Calculated properties

r²SCAN gives L12 ScIr3 (space group Pm-3m, no. 221) a modulus of elasticity of 318 GPa.